First-principles data

Formula  Symmetry  Method  Result
CrZnBi<sub>2</sub>O<sub>6</sub>  Cm  HSE06 hybrid DFT  calculated minimum direct band gap 2.36 eV; calculated band gap with SOC 2.31 eV
YMgPd4Al2  R-3m  r2SCAN meta-GGA  lightness in the CIE L*a*b* color space 81; CIE a* 8; b* (CIELAB color) 15; metric chroma C*<sub>ab</sub> 17
In<sub>5</sub>Ir<sub>4</sub>Ni  P4/mmm  r2SCAN meta-GGA  3d-projected electron count per Ni site in the occupied bands 9.0; barycentre of the filled part of the Ni 3d band referenced to the Fermi energy -1.81 eV; 5d-projected electron count per Ir site in the occupied bands 8.2; barycentre of the filled part of the Ir 5d band referenced to the Fermi energy -2.59 eV; 5s-projected electron count per In site in the occupied bands 1.0; barycentre of the filled part of the In 5s band referenced to the Fermi energy -7.13 eV
Al<sub>2</sub>ZnPtLa  P4/nmm  r2SCAN meta-GGA  absorption cross section per particle volume (C<sub>abs</sub>/V) for a small sphere immersed in water, 400 to 700 nm 20 μm²/μm³; absorption cross section per particle volume (C<sub>abs</sub>/V) for a small sphere immersed in water, 700 to 1350 nm 4.8 μm²/μm³